First-principles data

Formula, Space group, Case, Method, Result
Cs2Pb2Br5I, Cmmm, +0.8% biaxial strain in the (010) plane, PET-OMat-S (machine-learned potential), atomic volume 45.5 Å3/atom
ZrTa₂CN₂, No. 8, -, vdW-DF, enthalpy of formation -1.12 eV atom⁻¹
ScBN₂, No. 164, -, r²SCAN+rVV10, enthalpy of formation -0.22 eV atom⁻¹
ordered GaTe₀.₂₅Se₀.₂₅S₀.₅, No. 40, -, mBJ, CBM effective mass 0.50 mₑ